rev-vdW-DF2 run on monoclinic ferrous chloride (C2/m), -3% isotropic strain within the (001) plane (remark: not the ground state; doubtful) finished: density of states within about 0.4 eV of the Fermi energy = 0.905 states/eV per atom
HSE06@PBE run on orthorhombic Na₂Bi₂S₃Se (Imm2), uniaxially strained by -1.2% along [010] finished: theoretical min. direct gap = 1.220 eV
PET-OMat-S (machine-learned potential) run on Zn8S5Se3 (P3m1), -2% uniaxial strain along [1-100] finished: mean atomic volume = 21.3 Å³ per atom
rSCAN run on In2TeSe, sheet, -1% biaxial strain in its plane (remark: doubtful) finished: conduction band minimum below the vacuum level = 4.19 eV
PBE run on orthorhombic SnNb₃Ge₄ (Pmm2) finished: density of states within about 0.2 eV of the Fermi energy = 0.610 states/eV per atom
PET-OMAD-S+D3(BJ) (machine-learned potential) run on Ag2Al2SSe3 (P3m1) finished: mean atomic volume = 22.3 Å³ per atom
WC run on ε-titanium hydride (I4/mmm), +0.5% isotropic strain within the (110) plane finished: density of states within about 0.2 eV of the Fermi energy = 0.398 states/eV per atom, mean Fermi speed = 2.325 10⁵ m/s
r2SCAN run on cubic HfTa₂ (Fd3̄m) finished: density of states within about 0.2 eV of the Fermi energy = 2.047 states/eV per atom
PBE run on tetragonal MnAu₂ (I4/mmm) (remark: doubtful) finished: mean Fermi speed = 7.847 10⁵ m/s
PBEsol run on In2O3 (Pbcn) (remark: doubtful: it includes the strain energy of another functional's geometry) finished: relative energy vs. the Ia3̄ polymorph = 39.37 meV per atom
r2SCAN run on TiW2NbSi4 (Pmm2), -1% uniaxial strain along [010] finished: density of states within about 0.2 eV of the Fermi energy = 0.466 states/eV per atom, energy difference ΔE with respect to the unstrained lattice = 1.108 meV per atom, stress along the uniaxial loading direction (positive for tension) = -1.834 GPa
PBEsol run on orthorhombic sodium lanthanum titanate (Amm2), +1.2% isotropic strain within the (010) plane finished: energy difference ΔE with respect to the unstrained lattice = 3.439 meV per atom, average of the two in-plane principal stresses (tension taken as positive) = 4.160 GPa
MACE-MPA-0 (machine-learned potential) run on RhCu (Pmma), -2.4% uniaxial strain along [010] finished: energy difference ΔE with respect to the unstrained lattice = 4.251 meV per atom, stress along the uniaxial loading direction (positive for tension) = -4.490 GPa
PBE run on orthorhombic Rb₂NiTe₂ (Immm), under +4.5% shear between [100] and [010] finished: theoretical min. direct gap = 0.635 eV
PBE run on Ge3Si3N8 (C2) finished: theoretical band gap = 2.97 eV
PBE run on orthorhombic Ge₃Pb₅O₈ (Imm2) finished: hole effective mass (harmonic mean over directions) = 2.029 m_e